We ran GGA-PBEsol on the point defect Pt(Pd) in Heusler ScPd2In (on 1 of 16 sublattice sites) and found that its substitutional energy is -0.2 eV.